Computed values

Q: What does r2SCAN meta-GGA give for a (10-10)-oriented HgPo surface (#152) (5.3 Å thick)?
A: The surface energy is 0.31 J/m2.